r2SCAN0 gives BaKSb (space group P4/nmm, No. 129) a strong optical absorption onset E_onset at 10 μm⁻¹ of 2.950 eV, a reflectance R at λ = 589 nm of 20.07 %, a RI at 589 nm of 2.623, a k (589 nm) of 0.000, a RI at 193 nm of 0.865 and a k (193 nm) of 1.380.
HSE06 predicts that KNa2Ag3SbP (space group R3m) has an electron band mass of 0.26 m_0.
PBEsol predicts that IrNaS2 (space group P3m1, No. 156) (remark: doubtful: the cell is unstable against strain in DFT) has an elastic tensor component C11 of 157.5 GPa, an elastic tensor component C12 of 59.91 GPa, an elastic tensor component C13 of 46.60 GPa, an elastic tensor component C33 of 97.86 GPa and an elastic tensor component C44 of -13.48 GPa.
SevenNet-0 (machine-learned potential) predicts that MgLa3Y2 (space group P4/mmm) has a bulk elastic modulus of 31 GPa.
MACE-MPA-0 (machine-learned potential) predicts that MnPdLaGe2 (space group I-4m2, No. 119) (pressure: 10 GPa) has a lowest q = 0 optical phonon frequency ν_opt (minus sign if imaginary) of 93.26 cm-1.
PBEsol predicts that Au2RbCs3P2 (space group Pm, No. 6) has a hole conductivity effective mass (directional harmonic mean) of 0.905 m_0, a Hill shear modulus of 6.93 GPa, a Young's modulus (Voigt–Reuss–Hill average) of 18.61 GPa, an isotropic Poisson ratio (VRH) of 0.342 and a polycrystalline P-wave velocity of 2.196 km s⁻¹.
HSE06 predicts that Ni2PtPd (space group P4/mmm) has an elastic tensor component C13 of 151.7 GPa, an elastic tensor component C33 of 223.9 GPa, an elastic tensor component C44 of 128.3 GPa, a maximum site-projected spin moment of 1.290 μB, an isotropic Poisson ratio (VRH) of 0.361 and a polycrystalline P-wave velocity of 4.369 km s⁻¹.
RPA@r2SCAN gives Nb2Cu (space group Fmmm) (remark: doubtful: it includes the strain energy of another functional's geometry) a formation enthalpy of 0.06 eV per atom.
r2SCAN gives Pd2LaGeSi (space group I4mm, No. 107) a formation enthalpy of -0.93 eV per atom.
r2SCAN+SOC gives ordered Ba2Sb0.25P0.75 (space group Amm2, No. 38) a formation enthalpy of -0.97 eV per atom.
r2SCAN gives MgY4Se7 (space group Cm) (+3% uniaxial strain along [010]) an isotropically averaged refractive index n(λ → ∞) of 2.676.
PBEsol gives ordered KSe0.5S0.5 (space group P63mc, No. 186) (remark: doubtful) a total (electronic + ionic) dielectric constant of 7.0.